With r²SCAN+rVV10, we obtain for a Se substitutional on O in BaLaO (P4/nmm, #129) (site fraction 1/8) (remark: doubtful: a reported test of magnetic order or of stability may not show what is said of it) a substitution energy of 1.9 eV.
With MS1, we obtain for a Ga substitutional on Cr in cubic Laves phase NbCr<sub>2</sub> (site fraction 1/16) a substitution energy of -1.1 eV.
Calculations on Mn substituting for Ru in RuI3 (P63/mcm) (1 in 6) with r2SCAN meta-GGA (remark: doubtful: it includes the strain energy of another functional's geometry) yield a substitution energy of -2.0 eV.
With DFT-LDA, we obtain for In substituting for Sn (site 3 of 3) in Ru5Sn7 (I4mm) (1 in 21) (remark: doubtful: it includes the strain energy of another functional's geometry) a substitution energy of 0.4 eV.
With HSE06 hybrid DFT, we obtain for a C substitutional on Si (site 1 of 7) in Sn<sub>4</sub>Ge<sub>5</sub>Si<sub>7</sub> (Cm, #8) (site fraction 1/14) (remark: doubtful: it includes the strain energy of another functional's geometry) a substitution energy of 2.3 eV.
With MACE-MPA-0 (machine-learned potential), we obtain for a Li substitutional on Cu (site 2 of 2) in CuTa<sub>2</sub>O<sub>6</sub> (Immm, #71) (site fraction 1/4) a substitution energy of -2.7 eV.
Calculations on an Y substitutional on Sc in Mg<sub>2</sub>ScBiO<sub>6</sub> (R3, #146) (site fraction 1/7) with HSE06 hybrid DFT (remark: doubtful: it includes the strain energy of another functional's geometry) yield a substitution energy of 0.2 eV.
Calculations on an Au substitutional on As (6-fold site) in As<sub>2</sub>Se<sub>3</sub> (C2/m, #12) (site fraction 1/12) with r²SCAN+rVV10 yield a substitution energy of 0.5 eV.
Calculations on a Cu substitutional on Mo in MoP (P3m1, #156) (site fraction 1/18) with PET-MAD-S 1.6 (machine-learned potential) yield a substitution energy of 2.1 eV.
With r2SCAN meta-GGA, we obtain for a Pd substitutional on Cu in BeCu<sub>2</sub>SiTe<sub>4</sub> (I-42m, #121) (site fraction 1/8) a substitution energy of 0.2 eV.
Calculations on a Se substitutional on Sb in GaAl<sub>3</sub>N<sub>2</sub>Sb<sub>2</sub> (Cmm2, #35) (site fraction 1/8) with DFT-LDA (remark: doubtful: it includes the strain energy of another functional's geometry) yield a substitution energy of -1.0 eV.
With PET-OMAD-S (machine-learned potential), we obtain for a substitutional Hf atom (14-fold site) in A15 Cr (site fraction 1/32) a substitution energy of 1.4 eV.
Calculations on a Ta substitutional on Nb (14-fold site) in Ti<sub>2</sub>Nb<sub>5</sub>Mo (I4/mmm, #139) (site fraction 1/20) with SevenNet-l3i5 (machine-learned potential) yield a substitution energy of 0.0 eV.
Calculations on Ag substituting for Rh in TiVRhGa (F-43m) (1 in 8) with HSE06 hybrid DFT (remark: doubtful: it includes the strain energy of another functional's geometry) yield a substitution energy of 3.9 eV.
With PET-OMAD-S+D3(BJ) (machine-learned potential), we obtain for a Ca substitutional on Sb in tetradymite-type Sb<sub>2</sub>SeTe<sub>2</sub> (R-3m, #166) (site fraction 1/14) a substitution energy of -2.8 eV.
With DFT-LDA, we obtain for Pb substituting for Ag in Ba2AgZn4Al3 (P-4m2) (1 in 4) (remark: doubtful: it includes the strain energy of another functional's geometry) a substitution energy of -0.2 eV.
Calculations on a Cu substitutional on Si in chalcopyrite MgSiAs<sub>2</sub> (I-42d, #122) (site fraction 1/10) with MACE-MPA-0 (machine-learned potential) yield a substitution energy of 1.5 eV.
With r2SCAN meta-GGA, we obtain for an Ag substitutional on Cu in SrCu<sub>2</sub>O<sub>2</sub> (I4<sub>1</sub>/amd, #141) (site fraction 1/12) a substitution energy of 0.6 eV.
With GGA-PBEsol, we obtain for a Cd substitutional on Tl (6-fold site) in Nb<sub>2</sub>Tl<sub>5</sub>S<sub>4</sub>Cl<sub>9</sub> (Immm, #71) (site fraction 1/10) a substitution energy of 1.1 eV.
With SCAN+rVV10, we obtain for a Li substitutional on Cd in FrCdCl<sub>3</sub> (Pm-3m, #221) (site fraction 1/8) (remark: doubtful: it includes the strain energy of another functional's geometry) a substitution energy of 0.6 eV.
With GGA-PBEsol, we obtain for an Ag substitutional on Cu (6-fold site) in Ti<sub>3</sub>Cu<sub>3</sub>O (Fd-3m, #227) (site fraction 1/12) a substitution energy of 0.6 eV.
Calculations on Br substituting for Te (site 1 of 2) in Pb5SSe2Te2 (Fmm2) (1 in 6) with SevenNet-0 (machine-learned potential) yield a substitution energy of -0.8 eV.
Calculations on La substituting for Y in Mg3Y3PdGa2 (P31m) (1 in 9) with HSE06 hybrid DFT yield a substitution energy of 0.2 eV.
With BEEF-vdW, we obtain for a Be substitutional on Ni in NiAl<sub>2</sub>O<sub>4</sub> (I4<sub>1</sub>/amd, #141) (site fraction 1/4) (remark: doubtful: it includes the strain energy of another functional's geometry) a substitution energy of -4.0 eV.